Simulation summary

Q: What does HSE06 give for Rb3SeO4H in P-43m, No. 215 (lattice parameters set to Cs3SeO4H values)?
A: The computed band gap is 3.69 eV.

Task: estimate the r²SCANh result for Ag2SiS3 in Cc, No. 9 (under an applied pressure of 6 GPa).
Answer: computed band gap 2.81 eV

Task: estimate the rMS-RPBEl result for YRu2GeSi in I4mm, No. 107 (biaxially strained by +3% in the (001) plane, cell otherwise fixed).
Answer: computed band gap 0.00 eV

Task: estimate the HSE06 result for InGa4N4Sb in R3m.
Answer: computed band gap 0.00 eV

Q: What does HSE06 give for Sc2SnGeO7 in Cm?
A: The computed band gap is 5.42 eV.

Q: What does HISS give for Ba2PbS3 in P-3m1?
A: The computed band gap is 3.08 eV.

Q: What does vdW-DF-cx give for Sn4SeTe3 in R-3m, No. 166?
A: The computed band gap is 0.00 eV.

Task: estimate the DD-r²SCANH result for Y2CN2O2 in P63/mmc (+0.75% uniaxial strain along [0001]).
Answer: computed band gap 6.21 eV

Task: estimate the HSE06 result for Ti3Mo3Ge2Si in P-62m.
Answer: computed band gap 0.00 eV

Task: estimate the DD-RSH-CAM result for Na2Rb2SSe in P4mm, No. 99.
Answer: computed band gap 3.03 eV

Task: estimate the GW (G₀W₀@HSE06) result for CaAl2TiO6 in R3, No. 146.
Answer: computed band gap 5.95 eV

Q: What does r²SCAN0 give for SnHf2SiO8 in Cmmm, No. 65?
A: The computed band gap is 4.82 eV.

Task: estimate the HISS result for AgAu2PS4 in I-42m.
Answer: computed band gap 1.75 eV

Task: estimate the HSE12 result for K2AgSb in Cmcm.
Answer: computed band gap 1.88 eV

Task: estimate the optB86b-vdW result for ZrSn3S8 in R-3m, No. 166.
Answer: computed band gap 0.63 eV

Q: What does HSE06 give for BaGeAs2O8 in C2/m, No. 12?
A: The computed band gap is 5.09 eV.

Q: What does PBE0 give for Mg2Zn3SSe4 in R3m, No. 160 ((10-10) in-plane biaxial strain of -1.6%)?
A: The computed band gap is 3.31 eV.

Task: estimate the HSE06 result for Na2ZnO2 in I4/mmm, No. 139.
Answer: computed band gap 3.19 eV

Q: What does WC give for InAl5P6 in C222 (on the lattice of InAl5As6)?
A: The computed band gap is 1.65 eV.

Task: estimate the HSE06 result for Fr2PIBr4 in I4mm, No. 107.
Answer: computed band gap 3.10 eV

Task: estimate the AM05 result for CaMg2Hg2 in I4/mmm, No. 139 (lattice parameters set to CaMg2Au2 values).
Answer: computed band gap 0.00 eV

Q: What does r²SCAN0 give for cubic antiperovskite Sr3GeO in Pm-3m?
A: The computed band gap is 1.00 eV.

Q: What does LDA+SOC give for CdY2Ag in P4/mmm, No. 123 (lattice parameters set to MgY2Ag values)?
A: The computed band gap is 0.00 eV.

Task: estimate the HISS result for CuAuHgSiSe4 in I-4, No. 82.
Answer: computed band gap 1.03 eV